DFT results

formula; space group; method; result
ordered In0.5Al0.5As; P3m1, No. 156; HSE; lowest zone-centre optic mode frequency (negative when imaginary) 59.19 cm⁻¹
Ni6MnFe5; Immm, No. 71; PBEsol+DMFT; theoretical electronic band gap 0.00 eV
Fe5In; P-3m1; PET-OMat-S (machine-learned potential); "second-order elastic constant C44 51.14 GPa; polycrystalline Poisson's ratio ν (Hill average) 0.326; polycrystalline P-wave velocity 4.789 km/s; S-wave velocity of the polycrystalline material 2.435 km/s; Debye temperature from elastic constants 344.8 K"
AlIr2Mn2Ti2Ge; P-4m2, No. 115; GGA-PBEsol; net spin moment 0.09 Bohr magnetons per atom